DFT results

r2SCAN meta-GGA run on Pt5Ga3 (space group Pmma) finished: ρ_calc = 16.21 g/cm3, signed distance to the hull of all other phases (positive above) = 48 meV/atom, cohesion energy = 5.18 eV atom⁻¹, density of states at the Fermi level = 0.23 per eV per atom
r²SCAN+rVV10 run on BiMg7AlTe7 (space group R3m) finished: ρ_calc = 4.06 g/cm3, signed distance to the hull of all other phases (positive above) = 57 meV/atom, cohesion energy = 3.13 eV atom⁻¹
r2SCAN meta-GGA run on La16MnIr7O48 (space group P-1) finished: rigidity modulus = 37 GPa, E = 95 GPa
r2SCAN meta-GGA run on Cs2Cu2ThS4 (100) surface (space group Pnnm) finished: surface formation energy = 0.2 J/m^2